Calculated properties

We ran r²SCAN on tetragonal La6YAl (space group P4/mmm, No. 123) and found that its mean Bader basin volume (La) is 33.2 Å³, its mean Bader basin volume (Y) is 33.1 Å³ and its mean Bader basin volume (Al) is 37.0 Å³. We ran r2SCAN+U shifted to the HSE06 gap on triclinic MnPO4 (space group P-1, No. 2) and found that its refractive index at 589 nm (at 33° from a) is 1.69, its refractive index at 589 nm (at 12° from c) is 1.92 and its refractive index at 589 nm (at 55° from b) is 1.99. We ran r²SCAN on Ti2V2Al3 (space group Cmmm) and found that its resistivity times mean free path along worst axis is 21.8 ×10⁻¹⁶ Ω m². When SrLaBr5 (space group P21/m) is calculated with r2SCAN+rVV10 shifted to the HSE06 gap, the onset of direct absorption at 1 per μm is 4.40 eV, the calculated onset above band gap is 0.32 eV, the onset of direct absorption at 10 per μm is 4.97 eV, the direct absorption at 589 nm is 0.00 per μm and the efficiency of an ideal solar cell 0.5 μm thick by direct absorption is 0.0 %. When Rb6AuH2Cl3 (space group C2/m) is calculated with r2SCAN+rVV10, the energy above hull is 44 meV/atom, the cohesive energy is 2.68 eV/atom, the density is 3.36 g/cm³ and the formation energy with spin-orbit coupling is -1.221 eV/atom. When trigonal TiNbC (space group P3m1, No. 156) is calculated with r²SCAN, the interband ε2 (0.5 eV) is 38, the interband ε2 (0.75 eV) is 38, the interband ε2 (1 eV) is 34, the interband ε2 (1.25 eV) is 28, the interband ε2 (1.5 eV) is 21 and the interband ε2 (2 eV) is 21. When Sn-119 Moessbauer spectrometry of monoclinic NiPtAu2Sn6 (space group P2_1/c, No. 14) is calculated with r²SCAN, the mean isomer shift against CaSnO3 or SnO2 is 2.27 mm/s. When Ta2MoO6 (space group P42/mnm) is calculated with r2SCAN+U, the volume is 11.9 Å³ per atom. When rhombohedral LaAu12Al6 (space group R-3m, No. 166) is calculated with r²SCAN, the states at the Fermi level is 0.24 per eV per atom. When cubic LaRhSi (space group P2_13, No. 198) is calculated with r²SCAN, the interband ε2 (3 eV) is 13 and the interband ε2 (5 eV) is 7.0. We ran r²SCAN on Bi2ZnTiO6 (space group P4mm) and found that its volume is 13.4 Å³ per atom. We ran r²SCAN on tetragonal Hf2FeNi9 (space group P4/mmm, No. 123) (remark: metallic, and in good metals electrons carry most of the heat) and found that its bulk over shear modulus is 2.04, its longitudinal sound speed is 5.55 km/s, its transverse sound speed is 3.02 km/s, its mean sound speed is 3.37 km/s, its Debye temperature is 438 K and its minimum lattice thermal conductivity is 1.2 W/(m K). When orthorhombic Sc2Ag (space group Pnma, No. 62) is calculated with r²SCAN, the interband ε2 (3 eV) is 11 and the interband ε2 (5 eV) is 3.8. We ran r²SCAN on orthorhombic Ca2CuP (space group Amm2, No. 38) and found that its colour CIELAB (L*) is 68, its colour CIELAB (a*) is 3, its colour CIELAB (b*) is 4 and its colour CIELAB (C*) is 6. When orthorhombic Ba6Ag2Al (space group Fmmm, No. 69) is calculated with r2SCAN+rVV10, the plasma frequency is 2.55 eV, the rms Fermi velocity is 3.40 ×10⁵ m/s, the resistivity times mean free path is 27.4 ×10⁻¹⁶ Ω m², the lowest plasma frequency is 2.41 eV, the highest plasma frequency is 2.77 eV and the resistivity times mean free path along best axis is 23.5 ×10⁻¹⁶ Ω m². When P3N3Cl3F3 (space group Cmc21) is calculated with r2SCAN+rVV10, the bulk modulus is 11 GPa.